First-principles data

According to r2SCAN on an unrelaxed geometry taken from a crystal, gaseous Cr(tBu-amd)2(C5H7N2) (C5H7N2 has SMILES Cc1cc(C)[n-]n1) (from the solid, SG P21/c, 4 formula units in the primitive cell) has a relative energy of the S = 1/2 state with respect to the S = 3/2 state of 103 kJ/mol and a relative energy of the S = 5/2 state with respect to the S = 3/2 state of 340 kJ/mol.